Q: What does r2SCAN+D3(BJ)-ATM give for NaSr2InBr6 (space group R3, rhombohedral)?
A: The mean electronic relative permittivity is 3.123, the long-wavelength refractive index (mean over directions) is 1.767 and the birefringence (extraordinary less ordinary index) is -0.027.

Q: What does DFT-LDA give for RaCaPd2O6 (space group P3m1, trigonal)?
A: The mean electronic relative permittivity is 5.557 and the long-wavelength refractive index (mean over directions) is 2.357.

Task: estimate the r2SCAN meta-GGA result for LiTiIrSi (space group F-43m, cubic).
Answer: mean electronic relative permittivity 16.54, long-wavelength refractive index (mean over directions) 4.067 and birefringence (extraordinary less ordinary index) 0.000

Task: estimate the GGA-PBEsol result for BaMg7O8 (space group P-6m2, hexagonal).
Answer: mean electronic relative permittivity 3.923 and long-wavelength refractive index (mean over directions) 1.981

Q: What does r2SCAN+D3(BJ)-ATM give for ScF3 (space group Pm-3m)?
A: The mean electronic relative permittivity is 2.123, the long-wavelength refractive index (mean over directions) is 1.457 and the birefringence (extraordinary less ordinary index) is 0.000.
In the lab, it shows a refractive index of 1.401 (at 589 nm).

Task: estimate the r2SCAN meta-GGA result for SiGeSe4O12 (space group P-1, triclinic).
Answer: mean electronic relative permittivity 3.291 and long-wavelength refractive index (mean over directions) 1.814

Q: What does r2SCAN+D3(BJ) give for YGaAl3N5 (space group Imm2, orthorhombic) (under biaxial strain of +1% in the (100) plane)?
A: The mean electronic relative permittivity is 5.193 and the long-wavelength refractive index (mean over directions) is 2.279.

Task: estimate the GGA-PBEsol result for ordered AgBr0.5Cl0.5 (space group Cmmm, orthorhombic) (remark: doubtful).
Answer: mean electronic relative permittivity 4.324 and long-wavelength refractive index (mean over directions) 2.079

Q: What does r2SCAN+D3(BJ)-ATM give for Ti2N2O (space group Fmmm, orthorhombic)?
A: The mean electronic relative permittivity is 7.974 and the long-wavelength refractive index (mean over directions) is 2.824.

Q: What does r2SCAN+D3(BJ)-ATM give for LiCa2AlO4 (space group I-42m, tetragonal)?
A: The mean electronic relative permittivity is 2.936, the long-wavelength refractive index (mean over directions) is 1.713 and the birefringence (extraordinary less ordinary index) is 0.029.

Task: estimate the GGA-PBEsol result for CsBe4P3 (space group P4/mmm, tetragonal) (+2% [100] uniaxial strain, lateral dimensions fixed) (remark: doubtful).
Answer: mean electronic relative permittivity 8.741 and long-wavelength refractive index (mean over directions) 2.957

Task: estimate the GGA-PBEsol result for ordered Mg0.5Cd0.5Se (space group Pc, monoclinic) (remark: doubtful).
Answer: mean electronic relative permittivity 6.620 and long-wavelength refractive index (mean over directions) 2.573